{"formula": "BaPbS2", "sg": "I41/amd", "case": "(001) slab", "xc": "r²SCAN+rVV10", "surface energy [J/m²]": 0.39}
{"formula": "Zr3As2", "sg": "Pnma", "case": "(013) surface", "xc": "r2SCAN", "surface energy [J/m²]": 1.38}
{"formula": "Na2Ba2YB3N6", "sg": "Fmmm", "case": "(100) slab", "xc": "r2SCAN", "remark": "may be polar", "surface energy [J/m²]": 1.14}
{"formula": "KTl3In4Te8", "sg": "P422", "case": "(112) slab", "xc": "r²SCAN+rVV10", "surface energy [J/m²]": 0.57}
{"formula": "AcCdSbSe", "sg": "Pmmn", "case": "(010) slab", "xc": "r²SCAN+rVV10", "surface energy [J/m²]": 0.66}
{"formula": "KNa2AuO2", "sg": "Pnnm", "case": "(110) surface", "xc": "r2SCAN", "surface energy [J/m²]": 0.51}
{"formula": "wurtzite cadmium selenide", "sg": "P63mc", "case": "(21-30) slab", "xc": "r²SCAN+rVV10", "surface energy [J/m²]": 0.44}
{"formula": "Cu7Se4", "sg": "Pnma", "case": "(011) slab", "xc": "r2SCAN", "surface energy [J/m²]": 0.19}